Formula & Symmetry & System & expt. & Functional & Remark & Result \\
\hline
Ge5Si3 & P1 & In substituting for Si (site 3 of 3), 1 in 12 & - & PBEsol & - & substitution energy 0.77 eV \\
InGaSSe & R3m & neutral S vacancy, 28-atom cell & - & PBE+D3(BJ) & - & mean outward shift of the defect site's first shell of neighbours -0.208 Å; largest shift of a host atom 0.223 Å \\
1T-PtSe2 & P-3m1 & under -2% of biaxial strain in the (0001) plane & - & PBE+D3(BJ) & - & density of states within about 0.4 eV of the Fermi level 0.259 states/eV per atom \\
Nb2O5 & Pmmn, #59 & - & Nb2O5 (orthorhombic, Pbam): band gap 3.5 eV & PW91 & - & calculated smallest direct gap 2.685 eV \\
Ga2In4PNAs4 & C222, #21 & - & - & revPBE & - & calculated band gap 0.00 eV \\
CdPbTe2 & P1, #1 & neutral Cd-on-Te antisite defect (Cd_Te) (site 1 of 6), 24-atom supercell, elemental reference states & - & PBEsol & - & formation energy 1.50 eV \\
MoNbSe2S2 & P3m1, #156 & neutral Mo-on-Nb antisite defect (Mo_Nb), supercell of 24 atoms & - & PBE & doubtful & density of states within about 0.4 eV of the Fermi level 0.319 states/eV per atom \\
α-NaFeO2-type HfSrN2(11-20) surface & R-3m, #166 & 6.6 Å slab & - & PW91 & - & ionization energy 2.22 eV \\